DFT results

According to r2SCAN meta-GGA, LiY2O2N in P-3m1 has an average volume per atom of 13.1 A^3/atom. At the r2SCAN+U+rVV10 level, HgFe12O13Cl12 in P21/m shows an average volume per atom of 18.8 A^3/atom. At the r2SCAN+rVV10 level, In2TeO6 (indium tellurate) in P321 shows an average volume per atom of 12.3 A^3/atom. According to rev-vdW-DF2, ThNI (thorium nitride iodide) in P4/nmm has an average volume per atom of 25.9 A^3/atom.